Relaxed structures from a DFT study of interstitial H near the interface of SiO2 on the polar faces of Al0.25Ga0.75N

They can include metastable forms and reference structures, such as a clean host or a free molecule. Learned potentials proposed many of the starting structures, and made any amorphous part.

A periodic cell (Al20Ga59H7N75O73Si33, charge +1), relaxed in r2SCAN:
267
Lattice="11.4786 0 0 -0.4415 11.4701 0 0.8757 -0.6175 24.9292" pbc="T T T"
N 8.493 7.167 0.493
N 2.298 8.83 0.454
N 4.625 11.054 0.586
N 9.403 4.146 0.689
N 3.296 5.708 0.725
N 0.16 6.437 0.71
N 5.421 7.925 0.688
N 6.241 4.885 0.752
N 7.784 10.318 0.849
N 1.879 0.405 0.875
N 10.374 1.124 0.937
N 7.226 1.895 0.875
N 1.035 3.385 0.854
N 10.752 9.554 0.853
N 4.133 2.687 0.957
Ga 10.292 7.702 1.232
Ga 4.094 9.293 1.214
Ga 6.791 0.075 1.35
Ga 3.746 0.838 1.305
Ga 11.155 4.69 1.339
Ga 8.031 5.397 1.253
Ga 1.921 7.022 1.268
Ga 7.219 8.508 1.305
Al 1.051 10.056 1.284
Ga 9.014 2.383 1.409
Ga 2.787 3.966 1.427
Al 5.02 6.166 1.377
Al 9.485 10.847 1.44
Al 0.594 1.647 1.462
Ga 5.91 3.161 1.503
N 8.038 5.439 3.247
N 10.277 7.712 3.218
N 4.11 9.218 3.225
N 1.104 9.974 3.206
N 6.777 0.079 3.308
N 3.731 0.846 3.287
N 0.629 1.636 3.329
N 11.173 4.68 3.289
N 5.01 6.21 3.283
N 1.976 7.003 3.261
N 7.163 8.477 3.261
N 9.447 10.787 3.318
N 8.977 2.396 3.359
N 5.912 3.197 3.42
N 2.812 3.987 3.366
Ga 1.955 0.32 3.871
Ga 10.328 1.115 3.931
Ga 4.124 2.643 3.945
Ga 1.035 3.429 3.945
Ga 9.395 4.203 3.923
Al 6.323 4.967 3.921
Al 3.266 5.738 3.906
Ga 0.168 6.471 3.87
Ga 8.517 7.212 3.888
Al 5.427 7.98 3.862
Al 2.387 8.75 3.878
Ga 10.785 9.492 3.86
Ga 7.664 10.265 3.914
Ga 4.576 11.012 3.914
Ga 7.211 1.864 3.967
N 1.948 0.331 5.824
N 6.332 4.962 5.825
N 3.239 5.743 5.816
N 8.526 7.233 5.85
N 5.419 8.016 5.782
N 2.412 8.726 5.813
N 10.78 9.502 5.818
N 10.324 1.103 5.877
N 7.194 1.829 5.912
N 4.119 2.637 5.894
N 1.001 3.436 5.883
N 9.447 4.206 5.878
N 0.192 6.437 5.853
N 7.628 10.3 5.886
N 4.604 10.998 5.892
Ga 8.983 2.394 6.448
Al 1.933 6.969 6.415
Ga 10.308 7.725 6.443
Al 4.148 9.244 6.447
Ga 1.068 10.021 6.438
Ga 9.437 10.77 6.444
Al 6.768 0.079 6.48
Ga 3.707 0.829 6.478
Ga 0.629 1.614 6.46
Ga 5.901 3.177 6.487
Ga 2.787 3.947 6.456
Al 11.188 4.684 6.455
Ga 8.087 5.451 6.519
Ga 5.015 6.235 6.497
Ga 7.18 8.492 6.486
N 11.189 4.647 8.35
N 1.937 6.943 8.324
N 6.764 0.098 8.393
N 0.667 1.567 8.412
N 8.978 2.38 8.377
N 2.819 3.902 8.401
N 10.281 7.747 8.397
N 4.189 9.22 8.373
N 1.085 10.081 8.41
N 9.447 10.757 8.405
N 3.683 0.867 8.452
N 5.872 3.214 8.454
N 8.046 5.43 8.485
N 5.067 6.231 8.501
N 7.139 8.465 8.465
Ga 10.327 1.116 8.932
Al 4.124 2.661 8.949
Ga 0.126 6.445 8.932
Ga 2.389 8.74 8.905
Al 1.962 0.352 9.044
Ga 7.215 1.905 9.019
Ga 1.043 3.376 9.043
Ga 9.425 4.152 9.033
Ga 3.283 5.668 9.029
Ga 10.809 9.502 9.024
Ga 7.651 10.262 8.973
Ga 4.566 11.024 9.025
Al 6.327 4.939 9.134
Ga 8.522 7.228 9.102
Al 5.427 7.988 9.146
N 4.095 2.704 10.794
N 2.369 8.665 10.842
N 10.32 1.13 10.852
N 0.155 6.475 10.86
N 7.69 10.28 10.927
N 1.992 0.368 11.005
N 7.265 1.896 10.99
N 1 3.285 11.001
N 9.442 4.073 10.964
N 3.21 5.703 11.024
N 10.855 9.543 11.034
N 6.323 4.916 11.101
N 8.536 7.241 11.055
N 5.348 8.061 11.144
N 4.557 11 11.072
Al 1.88 6.933 11.176
Ga 9.479 10.81 11.301
Ga 6.804 0.097 11.485
Ga 3.796 0.98 11.503
Ga 11.216 4.663 11.524
Al 0.559 1.514 11.578
Al 9.036 2.335 11.568
Ga 5.822 3.077 11.587
Ga 1.192 10.025 11.583
Ga 2.755 3.879 11.667
Ga 8.164 5.396 11.664
Ga 10.34 7.721 11.735
Ga 7.211 8.521 11.685
Al 3.939 9.296 11.655
Ga 4.979 6.196 11.807
O 5.123 1.973 13.06
O 2.603 9.748 13.083
O 11.649 0.878 13.173
H 2.813 3.774 13.185
O 7.238 0.145 13.347
O 9.171 1.873 13.28
O 11.409 5.167 13.254
H 10.52 7.881 13.25
O 8.708 5.285 13.376
H 7.789 0.982 13.456
O 7.354 8.993 13.461
O 5.012 6.035 13.635
Si 10.301 0.964 14.066
Si 10.102 5.256 14.182
Si 7.571 10.367 14.221
O 9.12 10.932 14.165
O 3.364 7.772 14.578
Si 5.205 2.34 14.661
Si 2.979 9.328 14.659
O 6.399 3.464 14.752
O 4.312 10.22 14.819
Si 4.171 6.406 14.962
O 3.734 2.789 15.142
O 10.139 3.963 15.145
O 10.136 6.545 15.19
O 3 5.308 15.252
O 10.696 1.487 15.532
O 5.639 1.092 15.59
O 6.783 10.461 15.622
O 1.159 3.324 15.676
Si 2.694 3.824 15.832
O 1.902 9.548 15.832
O 7.768 5.635 15.877
Si 5.258 10.98 15.889
Si 11.084 3.003 16.01
Si 7.129 4.128 16.056
O 5.059 6.643 16.334
Si 8.969 6.7 16.284
O 8.666 8.309 16.46
O 10.954 9.678 16.639
O 8.135 3.049 16.713
O 5.921 4.322 17.123
Si 0.988 9.408 17.185
Si 9.5 9.425 17.322
O 4.699 10.601 17.339
O 2.982 3.827 17.398
O 10.615 3.141 17.564
O 8.646 10.787 17.561
Si 5.584 5.812 17.667
O 9.463 6.23 17.75
O 1.081 7.947 17.921
Si 9.059 3.009 18.06
O 1.452 10.552 18.255
O 6.915 6.328 18.482
O 4.383 5.676 18.727
O 8.865 1.616 18.831
Si 3.13 4.641 18.767
O 9.863 8.935 18.825
Si 5.33 -0.435 18.899
Si 8.467 0.06 18.89
Si 8.419 5.819 18.925
O 6.887 -0.089 19.016
O 8.556 4.203 19.047
O 1.82 5.561 18.997
O 4.497 0.935 19.148
Si 1.378 7.088 19.294
Si 1.679 -0.352 19.78
O 3.396 3.462 19.825
O 4.443 9.755 19.802
O 2.093 1.2 19.974
O 2.602 7.838 20.032
Si 3.573 1.883 20.107
Si 9.93 9.864 20.167
O 8.63 10.809 20.211
O 11.176 10.886 20.174
O 8.892 6.52 20.293
O 11.563 6.926 20.275
Si 3.264 9.132 20.737
O 2.138 10.291 20.836
Si 10.173 7.152 21.063
O 10.005 8.747 21.312
O 4.316 1.909 21.537
O 5.805 -0.242 22.067
O 3.649 8.682 22.255
Si 5.247 1.159 22.601
O 10.105 6.472 22.563
O 5.358 4.187 23.231
O 1.566 7.302 23.238
O 6.152 8.634 23.157
O 11.48 4.276 23.285
O 2.757 4.69 23.348
O 6.443 1.933 23.385
O 10.204 1.908 23.385
O 8.785 4.102 23.386
O 7.399 6.248 23.398
O 1.557 0.874 23.503
O 4.676 6.607 23.543
Ga 6.023 10.375 23.511
O 8.21 -0.565 23.568
O 8.733 8.324 23.579
Si 2.702 8.374 23.558
O 10.346 10.341 23.625
O 4.143 0.62 23.742
Ga 7.023 3.714 23.73
Ga 1.196 5.565 23.68
Si 8.956 6.737 23.68
O 1.99 9.85 23.689
Si 10.213 3.454 23.798
Si 4.208 5.07 23.848
Si 6.15 7.233 23.837
Ga 11.288 0.586 23.882
Si 2.719 -0.068 24.041
Si 8.87 9.853 24.003
H 8.064 1.251 24.778
H 1.94 2.754 24.757
H 11.573 9.032 24.761
H 5.109 2.115 24.873

A periodic cell (Al20Ga59H7N75O73Si33, charge +1), relaxed in r2SCAN:
267
Lattice="11.4786 0 0 -0.4415 11.4701 0 0.8757 -0.6175 24.9292" pbc="T T T"
N 2.289 8.825 0.447
N 8.483 7.164 0.492
N 4.612 11.048 0.579
N 9.393 4.142 0.681
N 6.232 4.88 0.746
N 3.287 5.703 0.713
N 0.151 6.431 0.697
N 5.412 7.918 0.679
N 1.025 3.379 0.846
N 10.741 9.546 0.844
N 7.769 10.312 0.843
N 1.866 0.4 0.87
N 10.364 1.122 0.933
N 7.214 1.889 0.869
N 4.122 2.682 0.955
Ga 8.021 5.392 1.248
Ga 10.282 7.694 1.225
Ga 4.085 9.285 1.206
Ga 6.777 0.07 1.344
Ga 3.733 0.832 1.299
Ga 11.145 4.684 1.328
Ga 1.911 7.014 1.258
Ga 7.207 8.501 1.3
Al 1.039 10.05 1.274
Ga 9.001 2.379 1.401
Ga 2.777 3.961 1.419
Al 5.01 6.16 1.369
Al 9.473 10.841 1.427
Al 0.583 1.642 1.457
Ga 5.9 3.156 1.497
N 8.024 5.428 3.24
N 10.265 7.699 3.209
N 4.098 9.206 3.217
N 1.091 9.963 3.197
N 6.763 0.069 3.302
N 3.717 0.835 3.282
N 0.617 1.627 3.324
N 11.161 4.669 3.279
N 4.997 6.198 3.275
N 1.964 6.989 3.251
N 7.15 8.465 3.253
N 9.434 10.775 3.305
N 8.962 2.387 3.35
N 5.898 3.187 3.414
N 2.799 3.977 3.357
Ga 10.77 9.479 3.846
Ga 1.941 0.308 3.864
Ga 10.313 1.104 3.916
Ga 4.11 2.633 3.937
Ga 1.024 3.42 3.938
Ga 9.383 4.193 3.914
Al 6.31 4.956 3.915
Al 3.254 5.726 3.901
Ga 0.156 6.459 3.862
Ga 8.505 7.2 3.88
Al 5.415 7.966 3.853
Al 2.373 8.735 3.866
Ga 7.651 10.253 3.902
Ga 4.561 11 3.907
Ga 7.197 1.854 3.959
N 1.931 0.313 5.82
N 6.317 4.947 5.818
N 3.226 5.724 5.812
N 0.178 6.421 5.846
N 8.512 7.216 5.84
N 5.406 7.996 5.772
N 2.396 8.704 5.799
N 10.762 9.482 5.802
N 10.307 1.088 5.859
N 7.178 1.815 5.904
N 4.104 2.622 5.888
N 0.99 3.423 5.876
N 9.435 4.193 5.868
N 7.613 10.282 5.871
N 4.587 10.981 5.888
Ga 0.607 1.602 6.445
Ga 8.971 2.38 6.435
Al 11.175 4.668 6.448
Al 1.918 6.948 6.41
Ga 10.293 7.708 6.436
Al 4.13 9.22 6.43
Ga 1.049 9.996 6.419
Ga 9.423 10.753 6.425
Al 6.757 0.062 6.465
Ga 3.689 0.817 6.468
Ga 5.884 3.163 6.482
Ga 2.773 3.929 6.458
Ga 8.072 5.435 6.511
Ga 5.002 6.217 6.495
Ga 7.166 8.474 6.476
N 11.176 4.626 8.342
N 1.922 6.915 8.319
N 6.754 0.074 8.377
N 0.638 1.551 8.394
N 8.967 2.366 8.36
N 2.807 3.877 8.409
N 10.263 7.724 8.39
N 4.168 9.184 8.353
N 1.06 10.044 8.388
N 9.433 10.736 8.38
N 3.658 0.849 8.454
N 5.853 3.198 8.451
N 8.029 5.41 8.475
N 5.053 6.208 8.501
N 7.123 8.442 8.454
Ga 10.301 1.09 8.925
Ga 0.108 6.423 8.929
Ga 2.369 8.713 8.897
Al 1.916 0.318 8.993
Ga 7.205 1.891 8.996
Al 4.116 2.646 8.96
Ga 1.024 3.355 9.042
Ga 9.41 4.137 9.027
Ga 3.27 5.646 9.033
Ga 10.78 9.482 9.019
Ga 7.65 10.234 8.956
Ga 4.552 10.985 8.972
Al 6.316 4.92 9.139
Ga 8.505 7.204 9.099
Al 5.414 7.965 9.141
N 10.292 1.102 10.839
N 4.098 2.657 10.832
N 2.348 8.633 10.837
N 1.928 0.316 10.945
N 0.138 6.447 10.854
N 7.686 10.248 10.908
N 7.26 1.872 10.952
N 0.989 3.258 11.002
N 9.426 4.065 10.952
N 3.2 5.671 11.032
N 10.823 9.52 11.028
N 4.53 10.959 11.005
N 6.316 4.895 11.107
N 8.52 7.218 11.05
N 5.337 8.041 11.141
Al 1.863 6.898 11.175
Ga 3.717 0.89 11.305
Ga 6.792 0.069 11.378
Ga 9.459 10.797 11.354
Ga 11.195 4.637 11.535
Al 0.527 1.488 11.561
Al 9.02 2.325 11.561
Ga 5.844 3.052 11.611
Ga 1.159 9.983 11.558
Ga 2.741 3.846 11.684
Ga 8.161 5.379 11.683
Ga 10.322 7.695 11.73
Ga 7.202 8.499 11.689
Al 3.922 9.267 11.651
Ga 4.973 6.176 11.814
O 2.653 9.707 13.083
O 11.658 0.831 13.151
O 5.377 2.065 13.168
H 2.812 3.745 13.202
H 10.525 7.866 13.24
O 7.011 -0.023 13.251
O 9.279 2.034 13.256
O 11.418 5.16 13.257
O 8.73 5.319 13.395
O 7.408 8.974 13.459
H 6.597 0.791 13.611
O 5.021 6.066 13.644
Si 10.294 1.033 14.018
O 9.049 11.016 14.028
Si 10.123 5.283 14.204
Si 7.53 10.388 14.171
Si 5.295 2.472 14.744
O 3.491 7.854 14.695
Si 3.013 9.382 14.689
O 6.438 3.619 14.879
O 4.267 10.377 14.876
Si 4.226 6.435 15.001
O 3.792 2.856 15.164
O 10.185 4.03 15.216
O 10.171 6.593 15.196
O 3.016 5.365 15.257
O 10.722 1.516 15.496
O 5.751 1.181 15.62
O 6.794 10.51 15.597
O 1.209 3.34 15.698
Si 2.73 3.88 15.848
O 1.887 9.579 15.823
Si 5.288 11.062 15.924
Si 11.126 3.015 16.019
O 7.839 5.683 15.965
Si 7.212 4.184 16.182
Si 9.038 6.757 16.324
O 5.131 6.598 16.373
O 8.702 8.359 16.491
O 10.959 9.756 16.675
O 8.216 3.068 16.772
Si 0.997 9.459 17.193
O 6.041 4.336 17.296
O 3.054 3.902 17.407
Si 9.511 9.482 17.364
O 4.778 10.672 17.382
O 10.696 3.118 17.59
O 8.636 10.83 17.616
Si 5.653 5.841 17.749
O 9.545 6.308 17.795
O 1.083 7.997 17.93
Si 9.146 3.033 18.113
O 1.487 10.595 18.262
O 6.983 6.392 18.545
Si 3.174 4.701 18.789
O 4.432 5.732 18.791
Si 5.372 -0.373 18.948
O 8.934 1.658 18.913
O 9.883 8.979 18.86
Si 8.5 0.111 18.962
O 1.859 5.617 18.991
Si 8.495 5.875 18.96
O 6.918 0 19.109
O 8.661 4.258 19.072
O 4.515 0.985 19.17
Si 1.404 7.138 19.297
Si 1.708 -0.304 19.785
O 3.412 3.511 19.843
O 4.479 9.8 19.822
O 2.105 1.252 19.974
O 2.627 7.899 20.022
Si 3.584 1.933 20.122
Si 9.969 9.899 20.204
O 11.208 10.926 20.186
O 8.943 6.566 20.338
O 11.609 6.955 20.3
O 8.664 10.836 20.27
Si 3.291 9.18 20.746
O 2.175 10.351 20.845
Si 10.229 7.187 21.101
O 10.075 8.783 21.348
O 4.311 1.941 21.559
O 5.795 -0.229 22.067
O 3.656 8.709 22.264
Si 5.238 1.169 22.611
O 10.147 6.493 22.596
O 6.152 8.633 23.149
O 5.358 4.193 23.219
O 1.575 7.295 23.22
O 11.482 4.26 23.278
O 2.753 4.687 23.335
O 6.435 1.935 23.4
O 10.187 1.904 23.378
O 8.783 4.108 23.376
O 7.402 6.248 23.389
O 1.546 0.872 23.496
O 4.672 6.608 23.532
Ga 6.01 10.372 23.504
O 8.197 -0.566 23.563
O 8.725 8.324 23.568
Si 2.699 8.375 23.553
O 10.333 10.343 23.634
O 4.131 0.615 23.743
Ga 7.021 3.718 23.725
Ga 1.19 5.561 23.667
Si 8.959 6.739 23.68
O 1.972 9.844 23.689
Si 10.206 3.451 23.79
Si 4.203 5.069 23.836
Si 6.148 7.23 23.826
Ga 11.277 0.588 23.878
Si 2.705 -0.073 24.037
Si 8.856 9.851 23.999
H 1.93 2.746 24.749
H 8.05 1.245 24.772
H 11.564 9.023 24.752
H 5.103 2.111 24.871

A periodic cell (Al20Ga59H7N75O73Si33, net moment 1 μB), relaxed in r2SCAN:
267
Lattice="11.4786 0 0 -0.4415 11.4701 0 0.8757 -0.6175 24.9292" pbc="T T T"
N 2.262 8.84 0.422
N 8.457 7.181 0.491
N 4.585 11.056 0.561
N 9.363 4.155 0.659
N 6.206 4.892 0.724
N 3.26 5.715 0.691
N 0.12 6.444 0.672
N 5.39 7.927 0.66
N 1.832 0.409 0.846
N 7.183 1.901 0.846
N 0.994 3.392 0.824
N 10.715 9.56 0.819
N 7.743 10.32 0.815
N 10.334 1.135 0.909
N 4.091 2.698 0.936
Ga 7.993 5.403 1.238
Ga 1.882 7.027 1.236
Ga 10.256 7.71 1.214
Ga 4.057 9.293 1.19
Ga 6.752 0.082 1.326
Ga 3.702 0.846 1.278
Ga 11.114 4.697 1.312
Ga 7.178 8.515 1.292
Al 1.01 10.062 1.261
Al 0.553 1.656 1.438
Ga 8.97 2.392 1.382
Ga 2.744 3.976 1.404
Al 4.982 6.171 1.353
Al 9.444 10.854 1.406
Ga 5.869 3.168 1.479
N 7.987 5.444 3.222
N 1.929 7.008 3.223
N 10.23 7.717 3.188
N 7.111 8.483 3.236
N 4.061 9.222 3.191
N 1.054 9.981 3.175
N 6.726 0.089 3.277
N 3.679 0.853 3.256
N 0.58 1.647 3.3
N 8.925 2.406 3.325
N 2.762 3.997 3.338
N 11.124 4.688 3.258
N 4.962 6.215 3.253
N 9.396 10.796 3.279
N 5.861 3.205 3.392
Ga 0.122 6.479 3.847
Al 5.375 7.984 3.842
Al 2.336 8.755 3.849
Ga 10.731 9.5 3.831
Ga 1.904 0.328 3.85
Ga 10.275 1.125 3.898
Ga 7.161 1.874 3.945
Ga 4.073 2.651 3.924
Ga 0.986 3.438 3.925
Ga 9.346 4.209 3.903
Al 6.271 4.973 3.902
Al 3.216 5.746 3.885
Ga 8.467 7.218 3.863
Ga 7.612 10.274 3.887
Ga 4.522 11.018 3.889
N 1.883 0.34 5.796
N 10.259 1.116 5.832
N 6.271 4.967 5.798
N 3.182 5.752 5.788
N 0.139 6.446 5.819
N 8.465 7.236 5.812
N 5.358 8.019 5.753
N 2.352 8.731 5.769
N 10.711 9.508 5.775
N 7.562 10.307 5.841
N 7.136 1.839 5.884
N 4.06 2.645 5.867
N 0.946 3.447 5.858
N 9.391 4.214 5.851
N 4.538 11.003 5.857
Al 6.703 0.085 6.449
Ga 0.556 1.624 6.434
Ga 8.925 2.4 6.434
Ga 2.733 3.96 6.444
Al 11.132 4.698 6.433
Al 1.879 6.982 6.399
Ga 10.247 7.73 6.413
Al 4.081 9.246 6.424
Ga 1.001 10.018 6.405
Ga 9.37 10.783 6.406
Ga 3.644 0.837 6.46
Ga 5.839 3.185 6.475
Ga 8.024 5.458 6.495
Ga 4.955 6.24 6.486
Ga 7.121 8.499 6.458
N 6.687 0.106 8.344
N 11.128 4.668 8.32
N 1.88 6.962 8.297
N 10.21 7.743 8.35
N 4.116 9.215 8.334
N 0.991 10.073 8.349
N 9.361 10.779 8.343
N 3.604 0.874 8.427
N 0.572 1.583 8.378
N 8.914 2.392 8.361
N 5.802 3.222 8.437
N 2.764 3.918 8.387
N 7.078 8.469 8.418
N 7.975 5.43 8.453
N 5.003 6.229 8.48
Ga 10.242 1.105 8.934
Al 4.059 2.67 8.944
Ga 0.077 6.473 8.913
Ga 2.308 8.769 8.928
Ga 7.577 10.274 8.947
Al 1.856 0.336 8.977
Ga 7.14 1.899 8.995
Ga 0.982 3.393 9.005
Ga 9.364 4.173 9.003
Ga 3.212 5.695 9.039
Ga 10.702 9.515 8.987
Ga 4.502 11.008 8.997
Al 6.263 4.945 9.133
Ga 8.456 7.229 9.072
Al 5.369 7.992 9.116
N 4.038 2.682 10.805
N 11.586 6.505 10.833
N 2.286 8.722 10.843
N 1.845 0.37 10.883
N 10.221 1.123 10.877
N 7.205 1.903 10.944
N 9.392 4.101 10.937
N 10.668 9.535 10.927
N 7.579 10.292 10.867
N 0.947 3.323 10.951
N 3.145 5.725 11.041
N 8.467 7.219 11.017
N 4.46 10.981 11.008
N 6.271 4.924 11.107
N 5.322 8.044 11.075
Al 1.824 6.995 11.223
Ga 3.631 0.901 11.274
Ga 9.339 10.793 11.37
Ga 6.696 0.113 11.515
Al 0.504 1.555 11.483
Al 8.947 2.365 11.467
Ga 11.178 4.704 11.482
Ga 5.778 3.08 11.599
Ga 7.159 8.531 11.642
Ga 2.702 3.882 11.667
Ga 8.117 5.414 11.678
Ga 10.258 7.753 11.681
Al 3.914 9.235 11.67
Ga 0.973 10.02 11.697
Ga 4.931 6.229 11.809
O 11.704 1.099 13.145
O 5.305 2.162 13.136
H 2.755 3.749 13.187
O 11.449 5.193 13.22
H 10.416 7.833 13.203
O 6.99 -0.018 13.275
O 9.259 2.149 13.311
O 3.164 9.128 13.255
O 8.756 5.225 13.391
O 7.535 8.939 13.4
O 4.996 6.228 13.648
O 9.1 11.064 13.769
H 9.167 2.933 13.898
Si 10.372 1.002 14.001
Si 7.502 10.415 14.021
Si 10.168 5.278 14.174
Si 5.385 2.388 14.726
O 6.52 3.561 14.934
Si 3.234 9.217 14.871
O 10.235 3.905 15.077
Si 4.363 6.354 15.127
O 4.292 10.412 15.067
O 3.881 2.755 15.213
O 10.231 6.501 15.248
O 3.132 5.277 15.262
O 3.732 7.802 15.415
O 10.709 1.454 15.503
O 6.95 10.46 15.545
O 1.278 3.278 15.633
O 5.885 1.176 15.671
Si 2.818 3.795 15.831
O 1.888 9.502 15.767
Si 5.473 11.057 15.938
Si 11.209 2.962 15.969
O 7.977 5.499 16.069
Si 7.303 4.016 16.269
O 5.4 6.244 16.396
Si 9.115 6.635 16.402
O 8.733 8.219 16.572
O 10.954 9.691 16.7
O 8.362 2.903 16.782
Si 1.028 9.404 17.143
O 3.069 3.829 17.408
Si 9.522 9.377 17.411
O 10.823 3.105 17.539
O 6.224 4.092 17.481
O 5.117 10.666 17.453
O 8.61 10.695 17.701
Si 5.807 5.618 17.844
O 9.676 6.205 17.859
O 1.107 7.967 17.945
Si 9.299 2.921 18.12
O 1.532 10.56 18.195
O 7.111 6.219 18.647
Si 3.222 4.641 18.776
O 4.529 5.608 18.817
O 9.18 1.542 18.928
O 9.926 8.876 18.902
Si 5.515 -0.367 19.003
Si 8.588 0.046 19.05
O 1.94 5.6 18.961
Si 8.639 5.742 19.023
O 8.82 4.126 19.102
O 4.563 0.941 19.168
O 7.017 0.111 19.32
Si 1.487 7.114 19.293
Si 1.764 -0.353 19.715
O 3.417 3.462 19.844
O 4.59 9.786 19.843
O 2.132 1.209 19.913
O 2.731 7.875 19.986
Si 3.608 1.884 20.095
O 11.274 10.858 20.142
Si 10.054 9.816 20.226
O 11.733 6.892 20.35
O 8.748 10.744 20.345
O 9.084 6.442 20.398
Si 3.371 9.165 20.723
O 2.244 10.324 20.78
Si 10.349 7.122 21.145
O 10.204 8.716 21.378
O 4.302 1.914 21.548
O 5.768 -0.243 22.078
O 3.667 8.705 22.261
Si 5.226 1.162 22.61
O 10.211 6.48 22.666
O 6.163 8.631 23.128
O 5.334 4.184 23.206
O 1.563 7.304 23.197
O 8.765 4.108 23.344
O 11.485 4.23 23.265
O 2.734 4.708 23.31
O 6.427 1.936 23.384
O 10.154 1.905 23.359
O 7.41 6.257 23.376
O 8.175 -0.56 23.542
O 1.523 0.884 23.47
O 4.678 6.604 23.506
O 8.736 8.333 23.529
Si 2.68 8.39 23.53
Ga 5.992 10.363 23.508
Ga 1.161 5.569 23.647
O 1.955 9.861 23.643
O 10.312 10.358 23.605
O 4.108 0.631 23.741
Ga 7.004 3.723 23.71
Si 8.965 6.752 23.682
Si 10.185 3.452 23.77
Si 4.185 5.075 23.816
Si 6.147 7.23 23.81
Ga 11.256 0.6 23.859
Si 2.68 -0.06 24.015
Si 8.838 9.86 23.974
H 8.017 1.257 24.75
H 1.898 2.763 24.727
H 11.537 9.035 24.727
H 5.065 2.133 24.853
